First-principles data

non-crystalline SiO2 with 4.1 surface OH groups per square nanometer, reaction O-H* + TiBr4 → O-TiBr3* + HBr, 10 Pa gas pressure, 1.45 nm² cell / transition-state theory on r²SCAN+rVV10 (remark: this method missed its lab check on sticking probabilities; a higher saddle may lie on the way; a lower path may exist; one patch of a glass that a learned potential made; the adsorbed and transition states count from slightly different forms of the surface; the slab has a lower form) / Arrhenius activation energy at 250 °C, relative to the adsorbed state: 0.42 eV / base-10 logarithm of the Arrhenius A factor for reaction from the adsorbed precursor state in s⁻¹ at 250 °C: 12.5 / log10[k(250 °C)/s⁻¹] for the adsorbed precursor state reacting: 8.4
bare ruthenium(0001), reaction C2H3O2* + H2 → AcOH + H* at a full inhibitor layer of acetic acid (bound by AcOH → C2H3O2* + ½ H2; 7.6 per nm²), 10 Pa gas pressure, 1.57 nm² cell / transition-state theory on r²SCAN+rVV10 (remark: this method missed its lab check on layers' densities and losses; includes a rearrangement of the surface) / Arrhenius activation energy at 250 °C, relative to the adsorbed state: 1.38 eV / base-10 logarithm of the Arrhenius A factor for reaction from the adsorbed precursor state in s⁻¹ at 250 °C: 12.9 / log10[k(250 °C)/s⁻¹] for the adsorbed precursor state reacting: -0.4
bare tungsten(110), reaction HfCp(NMe2)3 → C11H22HfN3* + H* (by C-H scission; HfCp(NMe2)3 = (cyclopentadienyl)tris(dimethylamido)hafnium) at a full inhibitor layer of 1-hexyne (bound by BuCCH → C6H9* + ½ H2; 5.4 per nm²), 10 Pa gas pressure, 1.48 nm² cell / transition-state theory on rev-vdW-DF2//r²SCAN+rVV10 (remark: not checked against measurements; from a constrained structure, not a true saddle; with estimated vibrations) / Arrhenius activation energy at 250 °C, relative to the adsorbed state: 5.31 eV / log10[k(250 °C)/s⁻¹] for the adsorbed precursor state reacting: -42.9 / log10 γ (γ = reaction probability per collision) at 250 °C: -58.0
non-crystalline Al2O3 with 7.2 surface OH groups per square nanometer, reaction [C6H5S]* + Mo(CO)6 → [C6H5S]Mo(CO)5* + CO at a full inhibitor layer of benzenethiol (bound by PhSH + OH* → C6H5S* + H2O; 2.7 per nm²), 10 Pa gas pressure, 1.11 nm² cell / transition-state theory on optB88-vdW//r²SCAN+rVV10 (remark: not checked against measurements; from a constrained structure, not a true saddle; one patch of a glass that a learned potential made; the slab has a lower form; with estimated vibrations) / Arrhenius activation energy at 250 °C, relative to the adsorbed state: 1.35 eV / log10[k(250 °C)/s⁻¹] for the adsorbed precursor state reacting: -0.7 / log10 of the backward rate constant (s⁻¹) at 250 °C: 6.0 / log10 γ (γ = reaction probability per collision) at 250 °C: -7.9
β-Si3N4(0001) surface with OH and NH densities of 6.0 and 6.0 nm⁻², respectively, reaction O-H* + Mo(cht)(CO)3 → O-Mo(CO)3(cht·H)* (Mo(cht)(CO)3 = tricarbonyl(cycloheptatriene)molybdenum), 10 Pa gas pressure, 1.50 nm² cell / transition-state theory on rev-vdW-DF2//r²SCAN+rVV10 (remark: this method missed its lab check on sticking probabilities; the slab has a lower form; with estimated vibrations) / Arrhenius activation energy at 250 °C, relative to the adsorbed state: 1.17 eV / log10[k(250 °C)/s⁻¹] for the adsorbed precursor state reacting: 0.4 / log10 of the backward rate constant (s⁻¹) at 250 °C: 3.7 / log10(forward TOF / s⁻¹) at 250 °C, without the back reaction: -8.4
amorphous HfO2 with 6.7 OH per nm², reaction O-H* + MoO2Cl2 → O-MoO2Cl* + HCl at a full inhibitor layer of (dimethylamino)trimethylsilane (bound by SiMe3(NMe2) + H* → SiC3H9* + C2H7N; 2.5 per nm²), 1.19 nm² cell, gas at 10 Pa / transition-state theory on optB88-vdW//r²SCAN+rVV10 (remark: not checked against measurements; an unconfirmed saddle; one patch of a glass that a learned potential made; with estimated vibrations) / Arrhenius activation energy at 400 °C, relative to the adsorbed state: 0.81 eV / log10[k(400 °C)/s⁻¹] for the adsorbed precursor state reacting: 7.2 / log10 γ (γ = reaction probability per collision) at 400 °C: -2.8
bare Cu(111), reaction HfCp(NMe2)3 → C11H22HfN3* + H* (by C-H scission; HfCp(NMe2)3 = (cyclopentadienyl)tris(dimethylamido)hafnium) at a full inhibitor layer of 1-hexyne (bound by BuCCH → C6H9* + ½ H2; 6.1 per nm²), less one molecule per cell,, 1.48 nm² cell, gas at 10 Pa / transition-state theory on r²SCAN+rVV10 (remark: not checked against measurements; a surface atom is drawn up, over an unknown barrier; from a constrained structure, not a true saddle; with estimated vibrations) / Arrhenius activation energy at 250 °C, relative to the adsorbed state: 3.21 eV / base-10 logarithm of the Arrhenius A factor for reaction from the adsorbed precursor state in s⁻¹ at 250 °C: 12.7 / log10[k(250 °C)/s⁻¹] for the adsorbed precursor state reacting: -18.2 / log10 γ (γ = reaction probability per collision) at 250 °C: -32.0
O-terminated TiN(111) with 1 ML O on the sites of the next N layer and H on 1/3 of the O atoms, reaction O-H* + MoOF4 → O-MoOF3* + HF, 10 Pa gas pressure, 0.93 nm² cell / transition-state theory on r²SCAN+rVV10 (remark: this method missed its lab check on sticking probabilities; crowded by its periodic images; the adsorbed molecule is an ion; with estimated vibrations) / Arrhenius activation energy at 250 °C, relative to the adsorbed state: 0.32 eV / base-10 logarithm of the Arrhenius A factor for reaction from the adsorbed precursor state in s⁻¹ at 250 °C: 12.3 / log10[k(250 °C)/s⁻¹] for the adsorbed precursor state reacting: 9.3